First-principles data

We ran r2SCAN on LaHgGe [No. 12] and found that its DOS at the Fermi level (SOC included) is 0.47 per eV per atom.
We ran r²SCAN+rVV10 on La2Hf2O5Te2 [I4/mmm] and found that its formation energy is -3.2 eV per atom.
We ran r²SCAN+SOC on NaBa2ReO6 [Fm-3m] and found that its hole-band spin splitting is 0.00 meV, its linear spin-splitting coefficient for holes is 0.00 eV Å, its conduction-electron spin splitting is 0.00 meV and its conduction-band spin-splitting coefficient α is 0.00 eV Å.
When Pd2ZnIn4 [No. 166] is calculated with r2SCAN, the occupation n_5p per In atom is 2.0 and the occupied In 5p band center relative to the Fermi level is -3.08 eV.
We ran r2SCAN on Ca2P2Se6 [No. 14] and found that its elastic modulus c46 is 0.9 GPa.
We ran r2SCAN on ScMgNiRh [No. 216] and found that its mean interband ε″ (800–2500 nm) is 38.
We ran r²SCAN+rVV10 on SrGaBi2 [P4/nmm] and found that its Re εr at 633 nm wavelength is 12 and its imaginary dielectric function ε2(633 nm) is 22.
We ran r²SCAN+U on Ba2Mn(PO4)2 [No. 14] and found that its ratio of bulk modulus to shear modulus is 2.37, its vl is 4.96 km s⁻¹, its transverse speed of sound is 2.58 km s⁻¹, its average elastic wave velocity vm is 2.88 km s⁻¹, its characteristic Debye temperature Θ is 348 K and its amorphous limit of the lattice thermal conductivity is 0.92 W/mK.
We ran r2SCAN on La3Mg2Pt3 [No. 193] and found that its calculated bandgap is 0.0 eV.
When SrNb2O6 [No. 55] is calculated with r2SCAN, the effective electron mass in the c direction is 0.38 m_e, the me* along b is 1.6 m_e and the me* along a is 2.3 m_e.
When BaCa6V4O17 [No. 166] is calculated with r²SCAN shifted to the HSE06 gap, the direct absorption edge (α = 1 μm⁻¹) is 4.08 eV, the calculated absorption threshold measured from the band-gap energy is 0.00 eV, the direct absorption edge (α = 10 μm⁻¹) is 4.08 eV, the optical absorption coefficient for vertical transitions at a wavelength of 589 nm is 0.00 per μm and the ideal solar conversion efficiency of a 0.5 micron thick PV cell without phonon-assisted absorption is 0.0 %.
We ran r2SCAN on ScRhP [No. 62] and found that its volume is 15 Å³ per atom.